Computed values

According to DFT-PBEsol, Li4Ba2SrCaP4 (C2/m) has a mean atomic volume of 22 Å³ per atom.